Calculated properties

According to r2SCAN ΔSCF on r2SCAN+rVV10 geometries, a C atom (in a molecule with no bond to the surface; bonded to H, 2 C and Ru; one of 10 alike) of intact adsorbed RuCp2 on silanol-terminated SiO2 (α-cristobalite, (101) face) with 4.9 single ≡Si–OH sites per nm² (θ = 0.61 nm⁻²) (remark: not checked against measurements) has a core-level C 1s binding-energy shift (relative to C bonded to H, 2 C and Ru in gaseous RuCp2) of 0.14 eV, an initial-state part of the C 1s shift (relative to C bonded to H, 2 C and Ru in gaseous RuCp2) of 0.68 eV and a final-state (screening) part of the C 1s shift (relative to C bonded to H, 2 C and Ru in gaseous RuCp2) of -0.54 eV. According to HSE06 ΔSCF, a C atom (bonded to 4 Si at 1.86 to 1.88 Å; 3.1 Å from the defect's centre; 5.3 Å into the 4H-SiC from the interface) at a C vacancy (charge 0; 3.8 Å into the 4H-SiC from the interface) in a stack of SiO2 on 4H-SiC(11-20) (remark: atoms' shifts narrowly missed their lab check; one small model of the interface) has a ΔBE(C 1s) vs. the interior average of defect-free 4H-SiC of -0.13 eV.